Formula  Symmetry  Theory  Net magnetic moment [μB per atom]
Cu4NbPSe3  R3m  r²SCAN  0.00
BaMnFeF7  P21/c  r²SCAN+U  0.00
delafossite-type copper tantalum nitride  -  r²SCAN+rVV10  0.00
zinc indium tin phosphide (ZnIn2SnP4)  I-4  r²SCAN+rVV10  0.00
La3BiO3Se3  R-3m  r²SCAN+rVV10  0.00
NiSO4 (nickel sulfate)  Cmcm  r²SCAN  0.00
Au4Cd3Zn  Cmmm  r²SCAN  0.00
SiO2 (silica)  P6122  r²SCAN  0.00